Calculated properties

Q: What does PET-MAD-S 1.6 (machine-learned potential) give for Ti3Pd3Si2Ge [P-6]?
A: The Voigt–Reuss–Hill shear modulus is 80.55 GPa, the E_Hill is 207.6 GPa, the highest Γ-point phonon frequency of the simulation cell is 384.8 cm⁻¹, the ΔE_mix vs. P-62m TiPdGe and P-62m TiPdSi is -7.739 meV per atom, the νH is 0.289 and the longitudinal wave speed cL in a polycrystal is 6.098 km s⁻¹.

Task: estimate the vdW-DF-cx result for the (11-20) facet of Cd3S2Te [P3m1] (10.7 Å film) (remark: doubtful: it includes the strain energy of another functional's geometry).
Answer: surface energy per unit area 0.4 J m-2

Q: What does vdW-DF-cx+U give for the point defect Al_{Y}× in Y3CoAlS7 [P6_3] (24-atom cell)?
A: The cell spin magnetic moment is 4 Bohr magnetons and the maximum local spin moment is 2.288 Bohr magnetons.

Q: What does HSE06@PBE give for the point defect Al_{B}× in InAl2BP4 [Cm] (32-atom cell)?
A: The calculated width of the largest electronic gap close to EF is 1.321 eV and the calculated gap between the highest occupied and lowest unoccupied levels is 1.321 eV.

Task: estimate the vdW-DF-cx result for Fe2Co2SiGe [Pmn21].
Answer: total magnetic moment per atom 0.9 μB/atom

Q: What does DFT (r2SCAN) give for the (110) facet of CuPtSb [F-43m] (6.4 Å film)?
A: The surface energy per unit area is 0.9 J m-2.

Task: estimate the GW (G₀W₀@r²SCAN) result for a free-standing 2D crystal of GeBiTe3 [P-31m] (1 layer).
Answer: calculated band gap 2.1 eV

Q: What does hybrid DFT (HSE06) give for the point defect Ag_{Hg} in metacinnabar (HgS) (1 in 27) (remark: doubtful)?
A: The cell spin magnetic moment is 1 Bohr magnetons.